{"formula": "Ta(110) (clean surface)", "case": "C atom (in C14H17Ru; bonded to 2 C, and to 3 Ta of the surface) of reacted Ru(EtCp)2 (split into C14H17Ru (on Ta) and H (on Ta)), areal coverage of 0.81 per square nanometer", "xc": "PBEsol ΔSCF on r2SCAN+rVV10 geometries", "remark": "its lab check passed, but had no case like this; other products may be lower", "binding energy of the C 1s photoemission line (zero at the Fermi level, calibrated using one measured line) [eV]": 284.17}
{"formula": "hydroxylated α-Al2O3(0001), with 15.3 bridging OH per nm²", "case": "C atom (in a molecule with no bond to the surface; bonded to 3 H and Si; one of 3 alike) of intact adsorbed trimethyl(pyrrolidino)silane, coverage 0.73 per nm²", "xc": "HSE06 ΔSCF on r2SCAN+rVV10 geometries", "remark": "its lab check passed, but had no case like this", "EB(C 1s) (adsorbate-free surface E_vac = 0, calibrated to one experimental line) [eV]": 288.80}
{"formula": "clean Si(100)-p(2×2) with buckled dimers", "case": "C atom (bonded to 3 H and Pt; C-Pt 2.12 Å; one of 2 alike) of intact adsorbed Pt(MeCp)Me3, areal coverage of 0.85 per square nanometer", "xc": "PBEsol ΔSCF on r2SCAN+rVV10 geometries", "remark": "its lab check passed, but had no case like this; partly dissociated, with a bond stretched by over 18%; at best metastable, as a reacted form is lower", "EB(C 1s) (adsorbate-free surface E_vac = 0, calibrated to one experimental line) [eV]": 288.11}
{"formula": "hydroxylated (-111) surface of monoclinic HfO2 with 2.3 terminal and 2.3 bridging OH groups per nm²", "case": "C atom (bonded to O and 3 C) of intact adsorbed tBuOH, areal coverage of 0.76 per square nanometer", "xc": "HSE06 ΔSCF on r2SCAN+rVV10 geometries", "remark": "its lab check passed, but had no case like this", "EB(C 1s) (adsorbate-free surface E_vac = 0, calibrated to one experimental line) [eV]": 292.01}